| Crystal | Case | Method | Remark | Result |
|---|---|---|---|---|
| substitutional Ti on the Rh site 0.8 Å below the Si-terminated (011) surface of MnP-type RhSi | c > a > b cell setting | rev-vdW-DF2 | this method missed its lab check on pure metals | substitution energy (Ti taken from solid Ti, Rh returned to solid Rh) 1.06 eV; segregation energy (from the like site 3.3 Å deep, negative if this site is favored) 0.26 eV |
| Ge_W in a-W2N | mean of the per-site values | RPBE on r²SCAN geometries | not checked against measurements; a learned potential made the glass | substitution energy (against bulk Ge and bulk W) 0.11 eV |